- ZnTa2O6 (C2/m): r2SCAN (remark: doubtful) effective mass of electrons 0.93 m0
- Sc6Ru3Ir2 (Immm): PBEsol longitudinal sound velocity vl (polycrystalline) 4.947 km s⁻¹, shear sound speed (polycrystalline) 2.449 km s⁻¹, elastic-constant Debye temperature TD 316.6 K
- Cd3Hg2S4Te (Imm2): HISS calculated max. energy gap near EF 1.001 eV, calculated energy separation between the highest filled and lowest empty states 1.001 eV
- In3Al5P6Sb2 (Cm), neutral Sb vacancy (next to 4 Al), 48-atom cell: r2SCAN density of states within about 0.4 eV of the Fermi energy 0.064 states/eV per atom
- Mg9La16Y2 (C2/m), close pair: r2SCAN density of states within about 0.4 eV of the Fermi energy 1.154 states/eV per atom, energy of the pair relative to the two isolated defects -0.013 eV
- Ba3FeN3 (P63/m), S substituting for N, 1 in 12: SevenNet-l3i5 (machine-learned potential) ΔE_sub -1.47 eV
- monoclinic Sn3AsTe2(001) (C2/m), 6.6 Å film: LDA (remark: doubtful: it includes the strain energy of another functional's geometry) E_surf 0.47 J/m^2
- hexagonal Zr3Ti3GaSb2 (P-62m), Sb-site Bi (Bi_Sb), 1 in 6: MS0 (remark: doubtful: it includes the strain energy of another functional's geometry) ΔE_sub 0.92 eV
- tetragonal strontium titanate (I4/mcm), Ti-site Ag (Ag_Ti), 1 in 8: PBEsol (remark: doubtful) total spin moment per cell 0.110 Bohr magnetons, maximum atom-resolved spin moment 0.038 Bohr magnetons
- tetragonal Hf3MoRu2(110) (P4/mmm), 9.1 Å film: r2SCAN WF 4.39 eV
- tetragonal ZnIn2SnAs4 (I-42m), Zn-site Cd (Cd_Zn), 1 in 4: PBEsol ΔE_sub 0.26 eV
- hexagonal Zr3Ti2Ir3 (P63/mcm), neutral Ti-on-Ir antisite defect (Ti_Ir), 32-atom cell: PBEsol density of states within about 0.4 eV of the Fermi energy 1.037 states/eV per atom
- trigonal Sc3Ni8In (P3m1), neutral Sc monovacancy (V_Sc) (next to 12 Ni and 4 Sc), 36-atom cell: HSE06 density of states within about 0.4 eV of the Fermi energy 0.479 states/eV per atom
- monoclinic Si (silicon) (P21/m), (010) face, 7.7 Å film, hydrogen-capped: r2SCAN+rVV10 E_vac − E_VBM 5.28 eV
- orthorhombic CoGe (cobalt monogermanide) (Pnma), (100) face, 13.4 Å film: BEEF-vdW magnetization M 0.38 μB/atom
- Ti2GaC MAX phase(11-20) (P63/mmc), 6.1 Å film: r2SCAN E_surf 2.45 J/m^2